First-principles data

In the lab, Fe (Im-3m) shows a saturation moment per atom of 2.216 μB (near 0 K). According to PBE, bcc iron in Im-3m, No. 229 has a net magnetic moment μ of 2.18 μ_B/atom.